DFT results

* Si5C3Ge2 in C2, monoclinic: DFT (r2SCAN) (remark: doubtful: it includes the strain energy of another functional's geometry) ΔE_f 0.11 eV/atom
* Ge2STe (010) in Cm, monoclinic, thickness t = 4.0 Å: DFT (PBEsol) surface energy γ 0.27 J m⁻²
* Sn2SSe in P21/m, sheet, 1 layer: DFT (LDA) ionisation energy 4.56 eV
* SnSi5C2 (010) in Cm, monoclinic, thickness t = 5.4 Å: DFT (PBE) computed band-gap energy 0.00 eV
* Ca5ZnO6 in P2/m, monoclinic: DFT (PBE) volume 13.5 Å³ per atom
* SbGaSe2Te in R3m, sheet, 2 layers: DFT (LDA) (remark: doubtful) electronic DOS in a window of about ±0.2 eV centered on the Fermi energy 0.168 states/eV per atom
* SrPd2As2 in I4/mmm, tetragonal, neutral missing palladium atom (VPd), 25 atoms/cell: DFT (PBE) average outward relaxation of the first-neighbor shell around the defect -0.037 Å, displacement d_max of the most displaced host atom 0.046 Å
* ZrNiAl in P-62m, hexagonal, gallium on the aluminum site (GaAl), 11.1% Ga-doped: DFT (PBE) unit-cell parameter a 6.909 Å, lattice parameter c 3.498 Å, average distance from the dopant site to its 12 nearest neighbors 2.849 Å, relative variation of the volume per atom -0.144 %
* rock salt manganous oxide (001), thickness t = 13.3 Å: DFT (LDA) (remark: not the ground state) net magnetic moment μ 2.44 Bohr magnetons per atom
* InGa2As3 in P2_1, monoclinic, zinc on the gallium site (ZnGa) (site 1 of 2), 1-in-8 replacement: PET-OMat-S (machine-learned potential) substitutional energy 0.41 eV
* chromium(III) phosphide, (100) slab, thickness ≈ 8 Å, Sb substituted for the outermost P: DFT (PBEsol) (remark: doubtful) ⟨d_NN⟩ 2.357 Å, thickness d from the bottommost to the topmost atom 8.341 Å, nearest-neighbour separation between a substitutional atom and the host film 2.719 Å
* elemental ruthenium (0001), thickness t = 12.7 Å: PET-MAD-S 1.6 (machine-learned potential) surface energy γ 2.74 J m⁻²
* indium monoantimonide (010) in Pmmn, orthorhombic, thickness t = 6.1 Å: DFT (PBE) ⟨d_NN⟩ 2.978 Å, slab thickness between the outermost nuclei 3.808 Å, minimum distance between any two atoms 2.978 Å
* HfTiN2 in P-6m2, (11-20) surface, 4.5 Å film: DFT (PBE) work function φ 3.55 eV
* GaAl3As3Sb (010) in Cm, monoclinic, thickness t = 10.2 Å: PBE0@PBE computed smallest direct gap 2.199 eV
* NbWAlC in P-6m2, neutral Al vacancy (next to 6 Al and 6 Nb), 32-atom cell, from the pure elements: DFT (LDA) (remark: doubtful: it includes the strain energy of another functional's geometry) E_form 3.20 eV